We ran r²SCAN on an O atom (bonded to 1 In and 2 Ga at 1.86 to 2.16 Å) in amorphous In-Ga-O with In:Ga = 1:1 (defect-free, quenched sample 1) (remark: such values missed their lab check; a learned potential made the glass; the sign means little, as η is near 1) and found that its nuclear quadrupole coupling constant C_Q of ¹⁷O is 3.70 MHz and its quadrupolar asymmetry parameter η_Q is 0.91.